First-principles data

With r²SCAN, we obtain for the (10-10) surface of Ti2AlN (P63/mmc) (MAX-phase structure, 15.5 Å slab, relaxed in the 1×1 cell, a corrugated cut whose sides interlock by 0.86 Å, with Al outermost on both sides) a work function of 3.96 eV.
With harmonic transition-state theory on optB88-vdW//rev-vdW-DF2, we obtain for the reaction MoCp2* + H* → Mo(Cp)* + CpH* on Si-terminated Mo5Si3(110) (remark: the same calculation in rev-vdW-DF2 missed its lab check on barriers; the saddle is only one stage's, and another may be higher; the barrier may be far too high, as the path may not begin at the reactant's lowest pose; DFT didn't follow the whole path; the saddle is mainly another motion than the bond's breaking) a log10 of the forward rate constant in s⁻¹ (200 °C, per site at unit coverages) of -9.5, a log10 of the forward rate constant in s⁻¹ (300 °C, per site at unit coverages) of -5.6, a log10 of the forward rate constant in s⁻¹ (400 °C, per site at unit coverages) of -2.9 and a log10 of the backward rate constant in s⁻¹ (300 °C, per site at unit coverages) of -11.3.